First-principles data

We ran HSE06 on GaPd6Te (No. 123) and found that its elastic constant C33 is 205.9 GPa, its elastic constant C44 is 54.11 GPa, its Poisson's ratio (Hill average) is 0.365, its longitudinal speed of sound in a polycrystal is 4.461 km/s, its transverse speed of sound in a polycrystal is 2.054 km/s and its elastic Debye temperature is 275.9 K.
When IrAlF6 (R-3) is calculated with PBEsol, the elastic constant C33 is 108.2 GPa, the elastic constant C44 is 73.24 GPa, the Poisson's ratio (Hill average) is 0.164, the longitudinal speed of sound in a polycrystal is 4.074 km/s, the transverse speed of sound in a polycrystal is 2.584 km/s and the elastic Debye temperature is 375.1 K.
When BaCa2Zn2MgCd (R3m) is calculated with r2SCAN, the elastic constant C33 is 23.31 GPa, the elastic constant C44 is 10.31 GPa, the Poisson's ratio (Hill average) is 0.319, the longitudinal speed of sound in a polycrystal is 3.185 km/s, the transverse speed of sound in a polycrystal is 1.642 km/s and the elastic Debye temperature is 174.6 K.
We ran r2SCAN on Cr8Pt (No. 139) (at the lattice parameters of V8Pt) and found that its elastic constant C33 is 263.1 GPa, its elastic constant C44 is 56.36 GPa, its Poisson's ratio (Hill average) is 0.304, its longitudinal speed of sound in a polycrystal is 5.307 km/s, its transverse speed of sound in a polycrystal is 2.818 km/s and its elastic Debye temperature is 394.9 K.
When KBiHf2O6 (No. 146) is calculated with HSE06, the elastic constant C33 is 176.7 GPa, the elastic constant C44 is 75.12 GPa, the transverse speed of sound in a polycrystal is 3.046 km/s and the elastic Debye temperature is 415.7 K.
We ran HSE06+D3 on CaAt2 (No. 164) and found that its elastic constant C33 is 11.10 GPa, its elastic constant C44 is 2.73 GPa and its Poisson's ratio (Hill average) is 0.266.
We ran r2SCAN on ScV2Ga4 (No. 139) and found that its elastic constant C33 is 256.2 GPa, its elastic constant C44 is 84.60 GPa, its Poisson's ratio (Hill average) is 0.224, its longitudinal speed of sound in a polycrystal is 6.158 km/s, its transverse speed of sound in a polycrystal is 3.671 km/s and its elastic Debye temperature is 487.3 K.
We ran r2SCAN on Sc5Co4Si (No. 123) and found that its elastic constant C33 is 171.0 GPa, its elastic constant C44 is 63.79 GPa, its largest spin moment on one atom is 1.295 μB, its Poisson's ratio (Hill average) is 0.241, its longitudinal speed of sound in a polycrystal is 5.964 km/s and its transverse speed of sound in a polycrystal is 3.482 km/s.
We ran HSE06 on Cs2MgH4 (No. 139) and found that its elastic constant C33 is 22.07 GPa, its elastic constant C44 is 7.18 GPa, its Poisson's ratio (Hill average) is 0.194, its longitudinal speed of sound in a polycrystal is 2.942 km/s, its transverse speed of sound in a polycrystal is 1.813 km/s and its elastic Debye temperature is 220.2 K.
We ran HSE06 on Rb2SI4 (I4/mmm) and found that its elastic constant C33 is 13.23 GPa, its elastic constant C44 is 3.97 GPa, its Poisson's ratio (Hill average) is 0.263, its longitudinal speed of sound in a polycrystal is 1.920 km/s, its transverse speed of sound in a polycrystal is 1.089 km/s and its elastic Debye temperature is 99.33 K.
We ran PBEsol on Co6HfGe4 (P-6m2) and found that its elastic constant C33 is 299.7 GPa, its elastic constant C44 is 105.8 GPa, its Poisson's ratio (Hill average) is 0.318, its longitudinal speed of sound in a polycrystal is 5.707 km/s, its transverse speed of sound in a polycrystal is 2.948 km/s and its elastic Debye temperature is 423.6 K.
When CaZnGe (No. 194) is calculated with WC, the elastic constant C33 is 63.71 GPa, the elastic constant C44 is 45.98 GPa, the Poisson's ratio (Hill average) is 0.197, the longitudinal speed of sound in a polycrystal is 5.089 km/s, the transverse speed of sound in a polycrystal is 3.126 km/s and the elastic Debye temperature is 372.7 K.